Task: estimate the harmonic transition-state theory on r²SCAN+rVV10//rev-vdW-DF2 result for the cleavage of one Al–F bond in adsorbed Al(N(CH₃)₂)F₂ to give adsorbed Al(N(CH₃)₂)F and F on Al-terminated NiAl(100) (remark: the same calculation in rev-vdW-DF2 missed its lab check on barriers).
Answer: log10 of the forward rate coefficient in s⁻¹ at 200 °C 7.0, log10 of the forward rate coefficient in s⁻¹ at 300 °C 8.1, log10 of the forward rate coefficient in s⁻¹ at 400 °C 8.8, log10 of the reverse rate constant in s⁻¹ at 300 °C, per site at unit coverages 8.1 and log10 γ at 300 °C, γ = reaction probability per gas-surface collision 0.0

Task: estimate the HSE06 on r²SCAN geometries result for a Ga atom (bonded to 6 O; 2.85 Å from the defect) at interstitial H (charge +1; as a hydroxyl; nearest metals Zn at 2.5 Å, Ga at 2.6 Å, In at 2.6 Å, Ga at 2.8 Å and Ga at 2.8 Å) in amorphous InGaZnO_x (In/Ga/Zn molar ratio 1/4/1) (remark: such values missed their lab check; a learned potential made the glass; includes a lasting rearrangement of the glass).
Answer: ⁷¹Ga quadrupole coupling C_Q (eQV_zz/h) 17.0 MHz

Task: estimate the rev-vdW-DF2 result for the band of the bend of OH bonded to two Al (the highest in wavenumber of 4 such; one mode per cell) at the reacting site after the step O-SiMe3* + ZnEt2 → O-ZnEt* + SiMe3Et (earlier: SiMe3(NMe2) binds at O-H and loses NMe2 as HNMe2) on surface-hydroxylated α-Al₂O₃(0001) with bridge-bonded OH at an areal density of 15.3 nm⁻² (A_cell = 1.4 nm²) (remark: not checked against measurements; the product may have lower forms).
Answer: integrated IR absorption intensity per cell, polarised along the surface normal 21 km/mol

Task: estimate the G0W0@ωB97X-D3(BJ)//ωB97X-D3(BJ) result for gaseous Si(OMe)2(OiPr) (name: isopropoxodimethoxosilicon) (remark: not checked against measurements).
Answer: negative of the energy of occupied level 13 relative to vacuum, counted from the highest, degenerate levels grouped 14.8 eV, negative of the energy of occupied level 14 relative to vacuum, counted from the highest, degenerate levels grouped 15.2 eV, negative of the energy of occupied level 15 relative to vacuum, counted from the highest, degenerate levels grouped 15.5 eV, negative of the energy of occupied level 16 relative to vacuum, counted from the highest, degenerate levels grouped 15.7 eV, negative of the energy of occupied level 17 relative to vacuum, counted from the highest, degenerate levels grouped 16.4 eV and negative of the energy of occupied level 18 relative to vacuum, counted from the highest, degenerate levels grouped 16.8 eV

Task: estimate the HSE06 on r²SCAN geometries result for an O atom (bonded to 4 Zn; 3.04 Å from the defect) at interstitial H (charge -1; as a hydroxyl; nearest metals Zn at 2.4 Å, Zn at 2.4 Å, Zn at 2.5 Å, Ga at 2.6 Å and Zn at 2.8 Å) in non-crystalline Ga-Zn oxide of metal composition Ga:Zn = 1:5 (remark: such values missed their lab check; a learned potential made the glass; metals trap two of the electrons, and in HSE06 such forms are almost never as stable as charge +1).
Answer: ¹⁷O quadrupole coupling C_Q (eQV_zz/h) 0.93 MHz

Q: What does r²SCAN with semicore states give for an O atom (bonded to 3 In at 2.02 to 2.11 Å) in amorphous In-Ga-Zn oxide (In:Ga:Zn = 10:1:1) (defect-free, quenched sample 6) (remark: such values missed their lab check; a learned potential made the glass)?
A: The ¹⁷O quadrupole coupling C_Q (eQV_zz/h) is 3.94 MHz.

Q: What does RPBE//r²SCAN+rVV10 give for the removal of one surface atom as MoCl5(g) on monolayer MoS₂ + 8.6 Cl/nm² adsorbed (A = 1.40 nm² per surface cell) (remark: not checked against measurements; a rebuilt layer, which a real surface needn't reach; an upper bound)?
A: The energy required for removal at the least strongly held site found, any ligands being taken from the surface is 0.17 eV.

Task: estimate the rev-vdW-DF2 result for the reaction RuCl2(CO)3* → RuCl2(CO)2* + CO* on Al-terminated RuAl(100) precovered with 3.7 C2H5 per nm² (1.07 nm² cell).
Answer: Ru-C bond length in the transition state (breaking bond) 2.66 Å, ν‡ (magnitude of the imaginary frequency, fixed slab) 53 1/cm, net atomic Bader charges summed over the adsorbate in the transition state -2.84 e and ZPE difference between transition state and initial state -0.03 eV

Task: estimate the HSE06//r²SCAN+rVV10 result for the removal of one surface atom as C(g) on diamond(100)-(2×1), with one H on each dimer atom, after adsorbing 7.9 O per nm² (A = 1.01 nm² per surface cell) (remark: not checked against measurements; an upper bound).
Answer: energy required for removal at the least strongly held site found, any ligands being taken from the surface 10.53 eV

Q: What does optB88-vdW//rev-vdW-DF2 give for the elementary step TaCl₅* → TaCl₄* + Cl* on the Si-terminated (10-12) surface of TaSi₂ at a preadsorbed Si coverage of 11.8 nm⁻² (lateral cell area: 1.53 nm²) (remark: the same calculation in rev-vdW-DF2 missed its lab check on clean surfaces' barriers)?
A: The saddle-point energy with respect to the gaseous reactant is -1.31 eV and the transition-state energy relative to that on the clean surface, both referenced to the gas phase is 0.08 eV.

Task: estimate the G0W0@ωB97X-D3(BJ)//ωB97X-D3(BJ) result for gaseous SnCl4(NHMe2) (name: tetrachloro(dimethylamine)tin).
Answer: negative of the energy of occupied level 1 relative to vacuum, counted from the highest, degenerate levels grouped 11.0 eV

Task: estimate the hybrid DFT (HSE06) result for palladium replacing silicon (Pd_Si) in 4H-carborundum (4H polytype, charge -2, spin 1, on the hexagonal site of Si, about C3v symmetry, nucleus: C with 3 Si at 1.81 to 1.83 Å and 1 Pd at 2.09 Å, 2.09 Å from the atom with the most spin, mean of 3 alike) (remark: the ground state is unsure).
Answer: ¹³C hyperfine tensor eigenvalue with the smallest absolute value 7.23 MHz, ¹³C hyperfine tensor eigenvalue with the second-largest absolute value 10.1 MHz, A(¹³C) principal value (largest in magnitude) 38.7 MHz and core spin-polarisation contribution to the ¹³C Fermi contact term -12.5 MHz